First-principles data

With SevenNet-0 (machine-learned potential), we obtain for Mg₄Mo₃WN₈ (Imm2, No. 44) a mean atomic volume of 9.9 Å^3/atom.
With MACE-MPA-0 (machine-learned potential), we obtain for SrRuGa (P4/nmm, No. 129) a mean atomic volume of 24.9 Å^3/atom.
Calculations on La₈Bi₂Sb₃AsTe₂ (P1̄, No. 2) with PET-OMat-S (machine-learned potential) yield a mean atomic volume of 34.6 Å^3/atom.
Calculations on NbV3O10 (Pm) with r²SCAN+D3(BJ) yield a mean atomic volume of 12.6 Å^3/atom.